Calculated properties

Q: What does r2SCAN give for RhOF (space group P2_13, cubic)?
A: The computed direct band gap is 0.33 eV.

Q: What does r2SCAN+rVV10 give for BaSeS (space group P4/mmm, tetragonal)?
A: The average volume per atom is 30.3 Å³ per atom.